| formula | symmetry | functional | remark | result |
|---|---|---|---|---|
| SrCa3S4 | P4/mmm | r²SCAN | - | distance to the next valence band 0.00 eV |
| Ba5Pt2GaO11 | Pnma | r²SCAN | - | volume 16 Å³/atom |
| langbeinite-type Cs2Ni2Mo3O12 | - | HSE06 | - | sizes of the largest moments within atomic spheres (Ni) 1.74 μB |
| trigonal U2AsON | P3m1 | HSE06 | - | computed band gap 0.6 eV |
| ScIn4 | I4/m | r²SCAN | - | nearest neighbours (In–In) 3.12 Å; nearest neighbours (Sc–In) 3.19 Å |
| trigonal FeCuSb2 | P-3m1 | r²SCAN | - | electrons per atom (filled shells, Fe 3d) 6.8; band centre from the Fermi level (filled shells, Fe 3d) -2.89 eV; electrons per atom (filled shells, Cu 3d) 9.7; band centre from the Fermi level (filled shells, Cu 3d) -3.37 eV; electrons per atom (filled shells, Sb 5s) 1.8; band centre from the Fermi level (filled shells, Sb 5s) -9.62 eV |
| orthorhombic NdCu4P2 | Pnnm | r²SCAN | - | plasma frequency 2.25 eV; rms Fermi velocity 3.91 ×10⁵ m/s; resistivity times mean free path 41.0 ×10⁻¹⁶ Ω m²; lowest plasma frequency 2.15 eV; highest plasma frequency 2.31 eV; resistivity times mean free path along best axis 37.3 ×10⁻¹⁶ Ω m² |
| Hg3Tl2S2 | Cmmm | r²SCAN+rVV10 | - | mean Bader charge (Hg) 0.12 e; mean Bader charge (Tl) 0.56 e; mean Bader charge (S) -0.75 e |
| rhombohedral ZnInP | R-3m | r²SCAN | - | band centre from the Fermi level (filled shells, P 3p) -3.71 eV |
| hexagonal K3SmGa3B12S12I | P6_322 | r²SCAN shifted to the HSE06 gap | 4f levels left out | onset of direct absorption at 1 per μm 3.58 eV; computed onset above band gap 0.14 eV; onset of direct absorption at 10 per μm 4.81 eV; direct absorption at 589 nm 0.00 per μm; efficiency of an ideal solar cell 0.5 μm thick by direct absorption 1.1 % |
| rhombohedral La2MgNi16 | R3m | r²SCAN | - | nearest neighbours (Mg–Ni) 2.37 Å; nearest neighbours (Ni–Ni) 2.37 Å; nearest neighbours (La–Ni) 2.87 Å |
| monoclinic Sc2MgAu6 | C2/m | r²SCAN | - | quadrupole coupling size (Mg) 1.72 MHz; highest NQR line (Mg) 0.465 MHz |
| Ca2N | R-3m | r²SCAN+rVV10 | - | electrons per atom (filled shells, N 2p) 4.9; band centre from the Fermi level (filled shells, N 2p) -2.08 eV |
| triclinic C24H32N10NiO10 | P-1 | HSE06 | - | computed band gap 3.4 eV |
| rhombohedral Ta3Nb2Mo2 | R-3m | r²SCAN | - | plasma frequency 6.23 eV; rms Fermi velocity 5.15 ×10⁵ m/s; resistivity times mean free path 7.04 ×10⁻¹⁶ Ω m²; lowest plasma frequency 6.08 eV; highest plasma frequency 6.30 eV; resistivity times mean free path along best axis 6.91 ×10⁻¹⁶ Ω m² |
| tetragonal CaFeSn2O6 | P4_2/nmc | r²SCAN+U | - | effective density of valence states at 300 K 7.4e+20 per cm³; distance to the next valence band of its spin 0.00 eV; distance to the valence top of the other spin 0.51 eV |